Computed values

compound; symmetry; method; result; experiment
NiV3S6; No. 2; DFT (r2SCAN); "mass density 4.02 g/cm3; energy above the convex hull of competing phases 36 meV per atom; atomisation energy per atom 4.65 eV per atom; density of states at the Fermi level 0.47 per eV per atom"; -
Ba3LaTl4; P4/mmm; DFT (r2SCAN); "mass density 7.73 g/cm3; energy above the convex hull of competing phases 17 meV per atom; atomisation energy per atom 2.81 eV per atom; density of states at the Fermi level 0.66 per eV per atom"; -
Pd3B; C2/m; DFT (r2SCAN); "mass density 10.29 g/cm3; energy above the convex hull of competing phases 20 meV per atom; atomisation energy per atom 4.86 eV per atom; density of states at the Fermi level 0.34 per eV per atom"; Pd3B (Pnma): density = 10.925 g/cm³ (X-ray)
Hf2ZrO; No. 9; r2SCAN+rVV10; "mass density 11.16 g/cm3; energy above the convex hull of competing phases 5 meV per atom; atomisation energy per atom 7.07 eV per atom; density of states at the Fermi level 0.27 per eV per atom"; -
ZrRh2Au; No. 225; DFT (r2SCAN); "mass density 12.54 g/cm3; energy above the convex hull of competing phases 164 meV per atom; atomisation energy per atom 5.56 eV per atom; density of states at the Fermi level 1.08 per eV per atom"; -
tantalum digermanide; No. 180; r2SCAN+rVV10; "mass density 11.36 g/cm3; energy above the convex hull of competing phases -2 meV per atom; atomisation energy per atom 5.73 eV per atom; density of states at the Fermi level 0.39 per eV per atom"; density = 11.392 g/cm³ (CrSi2 type, X-ray density)
trigonal Bi2Ge2Te5; -; rev-vdW-DF2; "mass density 7.09 g/cm3; energy above the convex hull of competing phases 8 meV per atom"; density = 7.17 g/cm³ (trigonal, 293 K, from X-ray cell)
Sc3P2Te; No. 194; DFT (r2SCAN); "mass density 4.33 g/cm3; energy above the convex hull of competing phases -9 meV per atom; atomisation energy per atom 5.18 eV per atom; density of states at the Fermi level 0.27 per eV per atom"; -
MgSnAsP; No. 9; DFT (r2SCAN); "mass density 3.93 g/cm3; energy above the convex hull of competing phases 2 meV per atom; atomisation energy per atom 3.22 eV per atom"; -
BaSrNi2O6; No. 187; DFT (r2SCAN); "mass density 5.78 g/cm3; energy above the convex hull of competing phases 21 meV per atom; atomisation energy per atom 4.95 eV per atom"; -
Mg2Au; No. 123; DFT (r2SCAN); "mass density 7.20 g/cm3; energy above the convex hull of competing phases 90 meV per atom; atomisation energy per atom 2.70 eV per atom; density of states at the Fermi level 0.28 per eV per atom"; -
CoRu3; Cmmm; DFT (r2SCAN); "mass density 11.64 g/cm3; energy above the convex hull of competing phases 249 meV per atom; atomisation energy per atom 5.66 eV per atom; density of states at the Fermi level 0.94 per eV per atom"; -
Tb6As5; No. 12; DFT (r2SCAN); "mass density 7.57 g/cm3; energy above the convex hull of competing phases 21 meV per atom; density of states at the Fermi level 0.24 per eV per atom"; -
SrTi2As2O; No. 123; DFT (r2SCAN); "mass density 5.05 g/cm3; energy above the convex hull of competing phases 33 meV per atom; atomisation energy per atom 5.05 eV per atom; density of states at the Fermi level 0.33 per eV per atom"; -
NaPt4Ge2; No. 136; DFT (r2SCAN); "mass density 13.23 g/cm3; energy above the convex hull of competing phases 3 meV per atom; atomisation energy per atom 5.00 eV per atom; density of states at the Fermi level 0.31 per eV per atom"; -
FeIr6Ga5; No. 71; DFT (r2SCAN); "mass density 15.65 g/cm3; energy above the convex hull of competing phases 7 meV per atom; atomisation energy per atom 5.54 eV per atom; density of states at the Fermi level 0.38 per eV per atom"; -
U2IrC2; No. 139; DFT (r2SCAN); "mass density 15.04 g/cm3; energy above the convex hull of competing phases -32 meV per atom; atomisation energy per atom 7.12 eV per atom; density of states at the Fermi level 0.67 per eV per atom"; -
CsAg3Te3; No. 223; DFT (r2SCAN); "mass density 5.87 g/cm3; energy above the convex hull of competing phases 51 meV per atom; atomisation energy per atom 2.67 eV per atom; density of states at the Fermi level 0.65 per eV per atom"; -
Nb3Mo3AlSn; No. 25; r2SCAN+rVV10; "mass density 8.82 g/cm3; energy above the convex hull of competing phases 41 meV per atom; atomisation energy per atom 5.90 eV per atom; density of states at the Fermi level 0.44 per eV per atom"; -
ordered W0.875Mo0.125Se2; No. 187; r2SCAN+rVV10; "mass density 8.86 g/cm3; energy above the convex hull of competing phases 0 meV per atom; atomisation energy per atom 5.13 eV per atom"; -
Sr3AlN3; P63/m; DFT (r2SCAN); "mass density 4.10 g/cm3; energy above the convex hull of competing phases 49 meV per atom; atomisation energy per atom 4.31 eV per atom"; -
Sr4Nb25O40; No. 10; DFT (r2SCAN); "mass density 6.22 g/cm3; energy above the convex hull of competing phases 26 meV per atom; atomisation energy per atom 6.75 eV per atom; density of states at the Fermi level 0.16 per eV per atom"; -
La3RhSe2; No. 139; DFT (r2SCAN); "mass density 6.64 g/cm3; energy above the convex hull of competing phases 40 meV per atom; atomisation energy per atom 5.45 eV per atom; density of states at the Fermi level 0.65 per eV per atom"; -
Li4Ca2MgSi2N6; C2/m; DFT (r2SCAN); "mass density 2.83 g/cm3; energy above the convex hull of competing phases -12 meV per atom; atomisation energy per atom 4.49 eV per atom"; -